compound & space group & functional & result \\
\hline
orthorhombic Al2SrSe4 & Cccm & r²SCAN+rVV10 & band-gap shift per unit pressure 4.3 meV/GPa; computed ∂Eg/∂(ln V) -0.15 eV; K 35.5 GPa \\
C16H40CuN14 & I4/m & r²SCAN+rVV10 & band-gap shift per unit pressure 9.9 meV/GPa; computed ∂Eg/∂(ln V) -0.12 eV; computed change in the smallest direct energy gap per unit volumetric strain -0.03 eV; K 11.8 GPa \\
tetragonal Ti2FeCaO6 & P42/nmc & r²SCAN+U & band-gap shift per unit pressure -7.1 meV/GPa; computed ∂Eg/∂(ln V) 1.48 eV; computed change in the smallest direct energy gap per unit volumetric strain 1.24 eV; volume scaling exponent of the magnetic moment 0.00; K 208 GPa \\
tetragonal CuO & P42/mmc & r2SCAN meta-GGA & band-gap shift per unit pressure -3.4 meV/GPa; computed ∂Eg/∂(ln V) 0.54 eV; computed change in the smallest direct energy gap per unit volumetric strain 0.00 eV; volume scaling exponent of the magnetic moment 0.08; K 159 GPa \\